Simulation summary

1. Ca4BiSbO in I4mm: r2SCAN+rVV10 atomic volume 25.7 Å3/atom